gas-phase dissociation Sc(OH)(OEt)2 → Sc(OH)(OEt) + OEt by r²SCAN-D4//ωB97X-D3(BJ) (remark: not checked against measurements; a structure keeps a stray imaginary mode) => bond cleavage energy at 0 K 4.68 eV